Compound	Symmetry	System	Functional	Result
VO	Pmmn, orthorhombic	element: V	harmonic phonons in HSE06 (as a correction to r2SCAN's, with PBEsol+U's Born charges)	lowest zone-center optical phonon frequency (HSE06, imaginary shown as negative) 197 cm^-1; ω_max(Γ) (HSE06, no LO-TO splitting) 479 cm^-1; HSE06-calculated lowest vibrational frequency among modes that double the unit cell (negative for an unstable mode) 137 cm^-1; largest imaginary phonon frequency (HSE06, given as negative, 0 if none) 0 cm^-1; HSE06 maximum phonon frequency ω_max 622 cm^-1; average vibrational frequency calculated with the HSE06 hybrid functional 350 cm^-1
Sn(BF4)2	Fm-3m, cubic	-	harmonic phonons in HSE06+D3 (as a correction to r2SCAN+rVV10's)	lowest zone-center optical phonon frequency (HSE06, imaginary shown as negative) -52 cm^-1; ω_max(Γ) (HSE06, no LO-TO splitting) 1047 cm^-1; HSE06-calculated lowest vibrational frequency among modes that double the unit cell (negative for an unstable mode) -62 cm^-1; largest imaginary phonon frequency (HSE06, given as negative, 0 if none) -62 cm^-1; HSE06 maximum phonon frequency ω_max 1174 cm^-1